DFT-PBEsol gives a (100)-oriented surface of Ni6SiSe2 [#107] (7.1 Å thick film) an average nearest-neighbor distance of 2.296 angstrom, a film thickness (nucleus to nucleus) of 6.471 angstrom and a min. internuclear distance of 2.231 angstrom.

DFT (LDA) gives a (110)-oriented surface of NiNbSi [#216] (3.9 Å thick film) an average nearest-neighbor distance of 2.326 angstrom, a film thickness (nucleus to nucleus) of 1.983 angstrom and a min. internuclear distance of 2.284 angstrom.

PBE+D3(BJ) predicts that a 2D slab of Sc2Sb2S3Te3 [#8] (1-layer slab) has an average nearest-neighbor distance of 2.654 angstrom, a vertical distance between the top and bottom atoms of 7.231 angstrom, a unit cell dimension a of 3.929 angstrom and a unit-cell edge length b of 7.030 angstrom.

DFT-PBEsol predicts that a (11-20)-oriented surface of ZnCdSeTe [#156] (8.6 Å thick film) has an average nearest-neighbor distance of 2.499 angstrom, a film thickness (nucleus to nucleus) of 6.833 angstrom and a min. internuclear distance of 2.368 angstrom.